Computed values

## amorphous InGaZnO4 of low density (5.53 g/cm³), O atom (bonded to 1 Ga and 2 Zn; 3.39 Å from the defect) at interstitial H (charge -1; as a hydroxyl; nearest metals In at 2.5 Å, Ga at 2.5 Å, Ga at 2.6 Å, Zn at 2.6 Å and In at 3.1 Å)
LAK on r2SCAN geometries results
remark: such values missed their lab check; a learned potential made the glass; metals trap two of the electrons, and in HSE06 such forms are almost never as stable as charge +1; includes a lasting rearrangement of the glass
¹⁷O C_Q: 5.74 MHz